Q: What does G0W0 from r²SCAN give for rhombohedral BaSb2P4O16 in R-3?
A: The computed G0W0 band gap is 5.01 eV.

Q: What does G0W0 from r²SCAN give for monoclinic ordered K0.5Na0.5GaTe2 in C2/c (against: water)?
A: The computed G0W0 band gap is 2.40 eV.

Task: estimate the G0W0 from r²SCAN result for monoclinic GeAs2O7 in P21/c.
Answer: computed G0W0 band gap 5.99 eV

Q: What does G0W0 from r²SCAN give for orthorhombic PtSrO3 in Pbca?
A: The computed G0W0 band gap is 3.96 eV.

Task: estimate the G0W0 from r²SCAN result for tetragonal V5Nb3O20 in P4.
Answer: computed G0W0 band gap 3.02 eV

Task: estimate the G0W0 from r²SCAN result for BiGaS3 in P-3m1.
Answer: computed G0W0 band gap 1.20 eV

Q: What does G0W0 from r²SCAN give for trigonal Al2Sc2Si11C11O6 in P3m1?
A: The computed G0W0 band gap is 2.94 eV.

Q: What does G0W0 from r²SCAN give for monoclinic Zn3TeO4F4 in P2/c?
A: The computed G0W0 band gap is 4.41 eV.